First-principles data

crystal  space group  case  functional  remark  result
zinc-blende indium(III) phosphide  -  Si replacing P, charge 0, spin 1/2, about Cs symmetry, nucleus: In with 4 P at 2.56 to 2.57 Å, 6.47 Å from the atom with the most spin, mean of 2 alike  HSE  sensitive to the k-mesh  spin-up minus spin-down electron count in the atom's Voronoi cell 0.009 electrons; atomic s spin population ρs (PAW sphere) -0.001 electrons; atomic p spin population ρp (PAW sphere) 0.011 electrons; d-projected spin magnetization within the atom's PAW sphere 0.004 electrons
AlN(0001) with three OH and one H2O per four outermost Al atoms, one on each  -  surface O atom (bonded to 2 H and Al; donating an H bond to F, donating an H bond to O; level with the adsorbate-free surface's top heavy atom) beside reacted HF (split into F (with no bond to the surface) and H (on O)), coverage 1.00 per nm²  r²SCAN on r²SCAN+rVV10 geometries  the slab has an unscreened polarization field; the surface is metastable, as it has a lower form; other products may be lower  ground-state partial charge on O from Bader analysis -1.48 e; O Bader charge (core-hole state, incl. hole charge) -0.88 e
NH2NH on Cp-precovered Ir(111) (1.9 Cp/nm²)  -  1.61 nm² cell  rev-vdW-DF2  this method missed its lab check on clean surfaces; the layer has a lower arrangement that the search missed  energy of formation from NH3(g) and H2(g) 0.80 eV
tungsten (W)  Im-3m, No. 229  step along the [0-11] direction, of the type produced by an offcut toward (100), on the (211)-oriented surface, unreconstructed, one layer high  GGA-PBEsol  the same calculation in r2SCAN+rVV10 missed its lab check; depends on the convention for the terraces' area, here their perpendicular projection  isolated-step energy per unit length (extrapolated from terrace widths of 4.6 to 15.5 Å) 150.5 meV/Å
NiCl2 adsorbed on the Ni-precovered (22.4 nm⁻²), Al/Ni-terminated (110) surface of NiAl  -  0.94 nm² cell  rev-vdW-DF2  the surface itself rearranges; the layer rearranges into a higher form than its reference, and a lower one may exist; an adsorbed state may be short-lived  shortest adsorbate-surface Ni-Ni bond length 2.40 Å; shortest Cl–Ni bond length between adsorbate and surface 2.18 Å; maximum Ni-Cl bond length within the adsorbate 2.31 Å
reaction TiCp2* → Ti(Cp)* + (Cp)* on Si-terminated TiSi(210) (axes b < c < a)  -  -  RPBE//rev-vdW-DF2  the surface itself rearranges; DFT didn't follow the whole path  energy barrier for the surface reaction from the adsorbed initial state 0.54 eV
a-In-Ga-O (cation ratio In:Ga = 3:1)  -  O atom (neighbours Ga at 1.87 Å (which has 5 O), Ga at 1.92 Å (4 O), In at 2.33 Å (6 O), In at 2.45 Å (6 O); 1.84 Å from the defect) at an O vacancy (charge +2; the missing O was bonded to 3 In and 1 Ga; nearest metals In at 2.1 Å, Ga at 2.4 Å, In at 2.5 Å, In at 2.7 Å and Ga at 3.3 Å)  HSE06 on r²SCAN geometries  such values missed their lab check; a learned potential made the glass  NQCC C_Q for ¹⁷O 5.16 MHz; quadrupolar asymmetry parameter ηQ 0.26
zircon (ZrSiO4)  -  P replacing Si next to Y replacing Zr, in its lowest form at each charge  HSEsol  not checked against measurements  ΔV_rel (q = +1, EF = EV) 6.6 Å^3; relaxation volume at charge +1, Fermi level at the bottom of the conduction band 10.6 Å^3
(111) surface of germanium with every outermost atom terminated by a single hydrogen atom  -  etch step (*Ge)GeHF2 + HCl(g) → *GeH + GeHClF2(g) (HCl breaking the last Ge-Ge back bond), 1.25 nm² cell  transition-state theory on rev-vdW-DF2//r²SCAN+rVV10  r2SCAN+rVV10 missed its lab check on barriers  log base 10 of the number of barrier crossings per second per open site from the gas at 25 °C and 1 Torr -17.4; log base 10 of the number of barrier crossings per second per open site from the gas at 250 °C and 1 Torr -8.6; log base 10 of the number of barrier crossings per second per open site from the gas at 600 °C and 1 Torr -3.8; log10 of the forward rate constant (s⁻¹) at 25 °C, starting from the adsorbed reactant -12.1; log10 of the forward rate constant (s⁻¹) at 250 °C, starting from the adsorbed reactant -1.8; log10 of the forward rate constant (s⁻¹) at 600 °C, starting from the adsorbed reactant 3.7
fluorinated anatase TiO2 (101) slab with 10.3 F atoms per square nanometre  -  reaction Ti* + F* + SiI4(g) → TiI* + SiFI3(g) at a top Ti atom (originally bonded to 4 O and 2 F), 1.16 nm² cell  r²SCAN+rVV10  not checked against measurements  reaction energy of the ligand's uptake -0.37 eV
Al2O3 on (001)-oriented Si  -  O atom (bonded to 1 Si at 1.67 Å and 1 Al at 1.85 Å with an angle of 134°; 3.7 Å from the defect's centre; 0.2 Å into the amorphous Al2O3 from the interface) at interstitial H (charge -1; 0.9 Å into the Si from the interface) in a stack  r²SCAN ΔSCF on HSE06 geometries  atoms' shifts narrowly missed their lab check; one small model of the interface  ΔEB(O 1s) referenced to the average line position inside the a-Al2O3 layer without the defect -0.85 eV
platinum (Pt)  Fm-3m, No. 225  [010] step on the (100) surface, unreconstructed, one layer high, from the vicinal (401) surface with terraces 7.8 Å wide  r²SCAN+rVV10 on rescaled PBEsol geometries  such dipoles came out smaller than the few measured ones  step-edge dipole p_step per unit cell along the step (positive if the work function drops) 0.195 D
fluorinated wurtzite ZnO(10-10) with 11.9 F per nm²  -  surface Zn atom (bonded to 2 O and F, and to F of the adsorbate; 2.6 Å below the adsorbate-free surface's top heavy atom) beside intact adsorbed MoF6, coverage 0.75 per nm²  r²SCAN ΔSCF on r²SCAN+rVV10 geometries  its lab check passed, but had no case like this; the surface is metastable, as it has a lower form; partly dissociated, with a bond stretched by over 18%; its calibration, in a metal, may not carry over; at best metastable, as a reacted form is lower; a bond of the surface opens  Zn 2p3/2 BE (vs. E_vac of the adsorbate-free surface, one-point calibration to experiment) 1028.83 eV
pristine Ni(111)  -  ordered monolayer of the amine C18H39N (R-NH2 → RNH2*, R = octadecyl), 5.5 molecules per nm², 2 per cell  optB88-vdW on rev-vdW-DF2 geometries  this kind of calculation missed its lab check; such changes were mostly too negative; noisy by about 0.05 eV  coating-induced work function change -3.37 eV
a-HfO2/a-In3GaZn2O8 stack  -  Hf atom (bonded to 6 O at 2.00 to 2.33 Å; 2.2 Å from the defect's centre; at the interface) at an O vacancy (charge +2; 0.1 Å into the amorphous HfO2 from the interface) in a stack  PBEsol ΔSCF on HSE06 geometries  atoms' shifts narrowly missed their lab check; one small model of the interface; includes a wider rearrangement of the stack; atoms move off their sites; the frozen core made Hf's shifts 21% too large in test molecules  ΔBE (Hf 4f, same atom, with defect minus without) 0.39 eV; Hf 4f core-level shift in the initial-state approximation, with respect to the same atom in the absence of the defect 0.35 eV; final-state contribution to the Hf 4f core-level shift relative to the same atom without the defect 0.04 eV
wurtzite gallium(III) nitride  -  Be replacing Ga next to Zn replacing Ga, net spin 1 μB at charge +1 and 0 μB at charge 0  HSE06 + one-dimensional multiphonon theory  one charge is never the lowest (negative U); other routes probably dominate; such values missed their lab check badly, and real capture can be far faster  direct NMP electron capture cross section, 300 K, charge state +1 9.5e-20 cm²; direct NMP electron capture cross section, 150 K, charge state +1 4.6e-20 cm²; direct NMP electron capture cross section, 450 K, charge state +1 3.4e-19 cm²; Cn (300 K, direct multiphonon capture, defect charge q = +1 before capture) 2.5e-12 cm³/s; thermal activation energy of σn near 300 K, electron capture at q = +1 0.06 eV
isolated Co adatom at the A-type step (square microfacet) of Rh(111)  -  -  transition-state theory on PBEsol  the same calculation in r2SCAN+rVV10 missed its lab check on barriers; the prefactor is assumed, and may be tenfold off  kex,down per path (T = 25 °C) 5800 s⁻¹; kex,down per path (T = 100 °C) 330000 s⁻¹; kex,down per path (T = 250 °C) 3.3e+07 s⁻¹; kex,down per path (T = 400 °C) 4.3e+08 s⁻¹
hydrogen impurity at the CSL Σ5 (210)[001] symmetric tilt boundary in fcc silver  -  one solute atom per 0.75 nm²  GGA-PBEsol  the same calculation in r2SCAN missed its lab check  segregation energy at the most stable site, relative to an interstitial site in bulk Ag (negative = favorable segregation) -0.10 eV
dissociation of adsorbed Ta(CH3)3Cl2 into adsorbed Ta(CH3)2Cl2 and CH3 on Si-terminated TaSi2(10-12) with 6.5 preadsorbed I atoms per nm²  -  1.53 nm² cell  r²SCAN+rVV10//rev-vdW-DF2  the same calculation in rev-vdW-DF2 missed its lab check on clean surfaces' barriers; the surface itself rearranges; the layer rearranges into a higher form than its reference, and a lower one may exist; the search may have missed a lower arrangement of the layer; only an estimate, as no saddle converged; it binds differently on the clean surface  transition-state energy relative to that on the clean surface, both referenced to the gas phase 2.21 eV
Zn on Hf's site near the interface of amorphous HfO2 on amorphous InGaZn4O7  -  1.0 Å into the amorphous HfO2 from interface 2, at a site bonded to 7 O  TASK  one site in one model; involves a charge at which the stack's own anions bond to each other; not converged with the cell's size; the same calculation in HSE06 missed its lab check  E(0/-2) − EV, with EV of amorphous InGaZn4O7 0.74 eV
HfS2 (P-3m1) with Cl replacing 2.08% of the S atoms, i.e. 6.2×10²⁰ Cl atoms per cm³  -  bulk layered crystal, periodic array of neutral dopants, at the undoped r2SCAN+rVV10 lattice, no spin-orbit coupling  HSE06 on r²SCAN+rVV10 geometries  not checked against measurements  rms electron–impurity matrix element times supercell volume at momentum transfer 1.00 Å⁻¹, 0.00 eV from the band edge 39 eV Å³
bare Ru(0001) surface  -  band of the C-C stretch of CH3 bonded to C (2 modes per cell) at the reacting site after the step ZnEt2 → ZnEt* + Et*, 1.0 nm² cell  rev-vdW-DF2  the product may have lower forms  mean bond length ⟨r⟩ of the stretching bonds 1.535 Å
hydroxylated α-cristobalite SiO2(101) (single silanols, 4.9 OH/nm²)  -  O atom (in C9H17N2O3Zr; bonded to C and O; accepting an H bond from O; one of 2 alike) of the adsorbed product of the step O-Zr(C5H5)(NMe2)2* + O3 → O-Zr(NMe2)2(C5H5O3)* (earlier: ZrCp(NMe2)3 binds at O-H and loses NMe2 as HNMe2), coverage 0.61 per nm²  HSE06 ΔSCF on r²SCAN+rVV10 geometries  its lab check passed, but had no case like this; the product may have lower forms; less sure, as electrons probably drifted into a level that the hole pulls down  O 1s BE (vs. E_vac of the adsorbate-free surface, one-point calibration to experiment) 539.60 eV; O 1s binding energy shift relative to the substrate peak 1.64 eV
monoclinic ZrO2  P21/c  Al on Zr's site next to interstitial F, charge -1, spin 1/2, about C1 symmetry, nucleus: O with 1 O at 2.07 Å and 3 Zr at 2.09 to 2.18 Å, 2.07 Å from the atom with the most spin  HSE  this charge is never the stable one  oxygen-17 hyperfine interaction tensor eigenvalue closest to zero 5.26 MHz; ¹⁷O principal hyperfine coupling constant (middle by magnitude) 5.71 MHz; principal component of A(¹⁷O) with the largest absolute value -173 MHz; core contribution to the ¹⁷O Fermi contact term 51.6 MHz
hafnium dioxide (HfO2)  Pca21, No. 29  C replacing O, charge +2, at a 4-fold site of O, C1 symmetry, local vibrational mode: the 2nd highest of 2, an asymmetric O-C-Hf stretch  PBEsol at r²SCAN's lattice  its lab check passed, but had no case like this; may lie within the host's longitudinal optical band  vibrational frequency in the harmonic approximation 834 cm⁻¹
Si2N2O on (001)-oriented Si  -  Si atom (bonded to 1 O at 1.67 Å, 2 N at 1.73 to 1.77 Å and 1 Si at 2.36 Å; 1.3 Å from the defect's centre; 1.1 Å into the amorphous Si2N2O from the interface) at an O vacancy (charge 0; 0.5 Å into the amorphous Si2N2O from the interface) in a stack  PBEsol ΔSCF on HSE06 geometries  atoms' shifts narrowly missed their lab check; one small model of the interface; the frozen core made Si's shifts 12% too large in test molecules; includes this model's interface dipole  binding-energy shift of the Si 2p photoemission line from its mean position in the defect-free Si interior 2.10 eV; silicon 2p chemical shift excluding final-state screening, referred to the average photoemission line inside the Si without the defect 1.14 eV; contribution of final-state effects to ΔEB(Si 2p), measured from the mean EB inside the Si without the defect 0.96 eV
rutile germanium oxide  P42/mnm, No. 136  Er replacing Ge  r²SCAN with HSE06 band edges + a polaron self-interaction correction  the host's gap may be too narrow; this method missed its lab check; 4f levels left out  E(0/1-) - E_VBM 0.74 eV; E_CBM - E(0/1-) 3.01 eV
Al(CH3)3 on Al/Co-terminated CoAl(110) in the presence of preadsorbed chlorine (6.6 × 10¹⁴ atoms/cm²)  -  0.91 nm² cell  RPBE//rev-vdW-DF2  the same calculation in rev-vdW-DF2 missed its lab check on clean surfaces; an adsorbed state may be short-lived; it may split as it lands; it binds differently on the clean surface  change in adsorption energy relative to the clean surface (positive = weaker binding) 0.37 eV
amorphous In-Ga oxide (In:Ga = 2:1)  -  O atom (bonded to 2 In and 1 Ga; 2.85 Å from the defect) at interstitial H (charge -1; as H on metal; nearest metals In at 1.8 Å, In at 2.0 Å, Ga at 2.4 Å, Ga at 3.3 Å and Ga at 3.6 Å)  LAK on r²SCAN geometries  such values missed their lab check; a learned potential made the glass; usually not the lowest form at this charge  NQCC C_Q for ¹⁷O 4.89 MHz
amorphous indium gallium zinc oxide with an atomic ratio of In:Ga:Zn = 1:3:2  -  O atom (bonded to 1 In, 1 Ga and 2 Zn; 2.62 Å from the defect) at an O vacancy holding two H (charge 0; as two H on metals; the missing O was bonded to 2 Ga and 2 Zn; nearest metals Zn at 1.9 Å, Ga at 2.0 Å, Ga at 2.1 Å, Zn at 2.4 Å and Zn at 3.4 Å)  HSE06 on r²SCAN geometries  such values missed their lab check; a learned potential made the glass  NQCC C_Q for ¹⁷O -2.81 MHz
Pd2Si  P-62m  Mg migration by the vacancy mechanism, on Pd's site, paired with a vacancy of Pd  r²SCAN  not checked against measurements; the whole cell distorts, so it may depend on the cell's size; activation energies built on it missed their lab check  in-plane migration barrier, (001) plane 1.17 eV; upper bound on the barrier to 3D long-range migration, Em 1.50 eV; E_saddle,max (solute hops) − E_min (solute–vacancy pair) 0.45 eV
amorphous indium gallium zinc oxide with an atomic ratio of In:Ga:Zn = 1:4:1  -  H atom (neighbours Ga at 1.57 Å (which has 4 O); nearest O at 2.52 and 2.61 Å) at an O vacancy with one H 2.6 Å away (charge -1; as H on metal; the missing O was bonded to 1 In and 2 Ga; the metals nearest to the vacant site are Ga at 1.4 Å, In at 1.9 Å, Ga at 2.1 Å, Zn at 3.1 Å and Ga at 3.4 Å)  r²SCAN  such values missed their lab check, which had only other elements; a learned potential made the glass; metals trap two of the electrons, and in HSE06 such forms are almost never as stable as charge +1  ²H quadrupole coupling constant C_Q 0.070 MHz; quadrupolar asymmetry parameter ηQ 0.12